Crystal, System, Method, Remark, Energy of the parent bulk crystal relative to the bulk monoclinic (P21/c) phase [meV per cation]
Pbcn Hf₀.₅Zr₀.₅O₂ (101) slab in vacuum (8 cation layers), "hkl relative to a 4.9 Å × 5.7 Å × 5.2 Å cell, alternating Hf and Zr cation planes, each surface covered with 2 H₂O per 41 Å² cell", LDA on r2SCAN+rVV10 geometries, not checked against measurements, 194.4
vacuum-separated ZrO₂ (101) slab containing 5 cation planes and constructed from the non-centrosymmetric orthorhombic structure (space group Pca2_1), "polar c axis, bare surfaces", PBEsol on r2SCAN+rVV10 geometries, not checked against measurements, 52.3
unsupported (111) nanosheet comprising 5 cationic layers of c-HfO₂ (Fm-3m), "exchange of one O for 2 F on both faces, 2 per face per 44 Å² cell", r2SCAN on r2SCAN+rVV10 geometries, not checked against measurements, 233.2